Computed values

vdW-DF2 gives Au_Cu in HfCu2 in P6/mmm (sublattice concentration 1/24) a density of states N(E) averaged over approximately E_F ± 0.4 eV of 0.549 states/eV per atom.
PBEsol predicts that a (10-10)-oriented Ti3Cu4Si2 surface in P-62m (10.5 Å thin film) has a surface formation energy of 2.47 J m⁻².
PBEsol gives a (001) film of MgCd4O5 (about 9 Å thick, with Ca for the outermost Cd) an average nearest-neighbour interatomic distance of 2.217 Å, a vertical distance between the top and bottom atoms of 6.899 Å and a d_NN between a substituted site and the rest of the film of 2.288 Å.
r2SCAN gives NbW4CrN6 in P-6m2 (remark: not the ground state) a density of states N(E) averaged over approximately E_F ± 0.4 eV of 0.447 states/eV per atom, an electron spin polarization in an energy window around E_F of 3.97 % and a highest spin magnetic moment among all atomic sites of 3.029 μB.
r²SCAN+SOC gives LaRh2P2 in P3221 a density of states N(E) averaged over approximately E_F ± 0.4 eV of 0.546 states/eV per atom.
r²SCAN+rVV10+SOC gives Se_W⁰ (next to 4 S and 2 Se) in ordered WS1.5Se0.5 in Imm2 (relative to the pure elements, supercell of 24 atoms) (remark: doubtful: it includes the strain energy of another functional's geometry) a formation energy E_f of 6.17 eV.
PBEsol predicts that a (110)-oriented KLiZnTe2 surface in C2/m (8.3 Å thin film) has an electron affinity of 2.58 eV.
N12 gives NbWMo in I4mm a density of states N(E) averaged over approximately E_F ± 0.2 eV of 0.428 states/eV per atom and a ⟨v_F⟩ of 7.616 10⁵ m/s.
r²SCAN+rVV10 gives Co3Ni in R-3m a density of states N(E) averaged over approximately E_F ± 0.2 eV of 0.845 states/eV per atom, a ⟨v_F⟩ of 3.636 10⁵ m/s, an electron spin polarization in an energy window around E_F of -69.53 % and a highest spin magnetic moment among all atomic sites of 1.933 μB.
HSE06 gives Co7Ga3 in C2/m a density of states N(E) averaged over approximately E_F ± 0.2 eV of 0.223 states/eV per atom, an electron spin polarization in an energy window around E_F of 0.94 % and a highest spin magnetic moment among all atomic sites of 2.249 μB.
HSE06 gives the (010) surface of SrS3 in Aea2 (8.1 Å film) an electron affinity of 3.07 eV.
PBEsol predicts that YAu2Zn5 in C2/m has a lattice parameter along the a axis of 10.73 Å, a lattice parameter b of 7.536 Å, a c of 3.625 Å, a volumetric mass density of 9.741 g/cm^3, an average nearest-neighbour interatomic distance of 2.627 Å and an average distance from Au to its 7 nearest neighbors of 2.635 Å.
r2SCAN predicts that a (010)-oriented Na3SbCo2O6 surface in C2/m (9.1 Å thin film) has an ionization potential (IP) of 3.80 eV.
PBEsol gives Va_N⁰ (site 3 of 4) in Hf5VC2N4 in P3m1 (48 atoms per supercell) (remark: doubtful: the cells may differ in a second way, such as a distortion that only some of them made, so their differences needn't come from the stated change) a density of states N(E) averaged over approximately E_F ± 0.4 eV of 0.308 states/eV per atom.
SevenNet-l3i5 (machine-learned potential) predicts that Ta3GeSi5 in C2 has a K_0 of 161 GPa.
r2SCAN predicts that the (110) surface of Sr5CaZn4 in P4/mmm (10.9 Å film) has an average nearest-neighbour interatomic distance of 3.266 Å, a z_max − z_min of the slab's atomic positions of 8.611 Å and a minimum atomic pair distance r_min of 3.137 Å.